First-principles data

When Ba3SiS3O2 (space group No. 35) is calculated with HSE06 (remark: doubtful: the cell and its end members may not have kept one structure), the energy of mixing from Ba3SiO5 and Ba3SiS5 in the P-43m structure is -21.07 meV/atom.